compound & space group & method & remark & formation energy per atom [eV/atom] \\
\hline
InCsCl$_{3}$ & P6$_{3}$/mmc & PBEsol & doubtful: it includes the strain energy of another functional's geometry & -1.4 \\